Calculated properties

DFT (PBEsol) gives AlZr2Mg (I4/mmm, #139) a bulk modulus of 89 GPa.
DFT (r2SCAN) predicts that Cu2MoMg (P4/mmm, #123) has a bulk modulus of 131 GPa.
DFT (PBEsol) predicts that Ga2AgS3I (Cm, #8) has a bulk modulus of 40 GPa.
DFT (PBEsol) gives CuNiAg2 (P4/mmm, #123) a bulk modulus of 150 GPa.
SevenNet-0 (machine-learned potential) predicts that Ni3Eu (R-3m, #166) has a bulk modulus of 93 GPa.
DFT (PBEsol) predicts that Hf3SrBaO8 (Cm, #8) has a bulk modulus of 113 GPa.
PET-MAD-S 1.6 (machine-learned potential) predicts that Cs2N3I (P4/mbm, #127) has a bulk modulus of 15 GPa.
DFT (PBEsol) gives Ti3W5 (Pm, #6) a bulk modulus of 233 GPa.
DFT (PBEsol) gives ordered Zn0.75Cd0.25O (Pmmm, #47) a bulk modulus of 173 GPa.
Hartree-Fock+SOC gives Cd3BeTe2Se2 (Cmm2, #35) a bulk modulus of 46 GPa.
DFT (PBEsol) predicts that Hg5ZnSe4Te2 (P3m1, #156) has a bulk modulus of 48 GPa.
SOGGA predicts that CuAu-ordered CuInS2 (P-4m2) has a bulk modulus of 79 GPa. Measurements on CuInS2 (chalcopyrite, I-42d) find a bulk modulus of 71.1 GPa.
DFT (PBEsol) predicts that PtBi2 (Fm-3m, #225) has a bulk modulus of 98 GPa.
DFT (PBEsol) predicts that HfTiNbGa (P4mm) has a bulk modulus of 132 GPa.
DFT (PBEsol) predicts that Cd2Mg3Sr (P6/mmm, #191) has a bulk modulus of 37 GPa.
PET-OMat-S (machine-learned potential) gives AuMg2N (R-3m, #166) a bulk modulus of 82 GPa.